Simulation summary

Calculations on WNiB₂ (311̄) [C2/m, #12] (no spin) with DFT (r2SCAN) yield a work function of 4.97 eV.
Calculations on the (331) surface of TmH2 [Fm-3m] with DFT (r2SCAN) yield a work function of 2.05 eV.
With DFT (r2SCAN), we obtain for the (10-10) surface of W2ReC3 [R32] a work function of 4.92 eV.
Calculations on MgRhIn (111) [P4₂/mmc, #131] with DFT (r2SCAN) yield a work function of 3.92 eV.
Calculations on Sr₇Bi₃O₂ (101) [I4/mmm, #139] with r2SCAN+rVV10 yield a work function of 2.77 eV.
Calculations on the (11-1) surface of Nd3MoCr2B12 [C2/m] with DFT (r2SCAN) yield a work function of 3.47 eV.
With DFT (PBEsol), we obtain for TaW₂B (101) [Cmcm, #63] a work function of 4.78 eV.
Calculations on CaNbN₂ (101̄4) [R3̄m, #166] with DFT (r2SCAN) yield a work function of 2.13 eV.
Calculations on Co₂InP (012) [Pmmn, #59] (no spin) with DFT (PBEsol) yield a work function of 4.43 eV.
With DFT (r2SCAN), we obtain for HfZrO (110) [Cmmm, #65] a work function of 4.00 eV.
With DFT (r2SCAN), we obtain for Ni₃Si₂ (102) [Pmmn, #59] (no spin) a work function of 4.92 eV.
With DFT (PBEsol), we obtain for ScRu₂Sb (210) [Fm3̄m, #225] a work function of 3.83 eV.
With DFT (PBEsol), we obtain for Mg₂Rh₃Sb (213̄1) [R3̄m, #166] a work function of 4.05 eV.
With r2SCAN+rVV10, we obtain for RhBi₃ (101) [Pnma, #62] a work function of 3.88 eV.
With DFT (PBEsol), we obtain for the (10-10) surface of Y4AsSe3 [P63/mmc] a work function of 3.38 eV.
With DFT (r2SCAN), we obtain for V₂MoSi (221) [P4₂/mmc, #131] a work function of 4.10 eV.
Calculations on PdPtSe₂ (001) [P4₂/m, #84] with DFT (r2SCAN) yield a work function of 5.14 eV.
Calculations on orthorhombic Cu₃Ge (010) with DFT (r2SCAN) yield a work function of 4.83 eV. Experiment gives Cu3Ge (Pmmn) a work function of 4.47 eV (epitaxial film on sapphire, average value, Kelvin probe force microscopy).
Calculations on Cu₂AuGa₈ (001) [P4/mmm, #123] with DFT (r2SCAN) yield a work function of 4.58 eV.
With DFT (r2SCAN), we obtain for the (103) surface of Ba2SrOs3Ir3B6 [F222] a work function of 3.45 eV.
Calculations on the (110) surface of NaAl4W3Re4O27 [Pmc21] with DFT (r2SCAN) yield a work function of 5.18 eV.
Calculations on Zr₂MoN₂ (110) [I4/mmm, #139] with DFT (PBEsol) yield a work function of 2.94 eV.
Calculations on Li₃Hg₅Bi (101̄0) [P6̄2m, #189] with DFT (PBEsol) yield a work function of 4.10 eV.
With DFT (r2SCAN), we obtain for Li₂InAl (0001) [R3̄m, #166] a work function of 3.29 eV.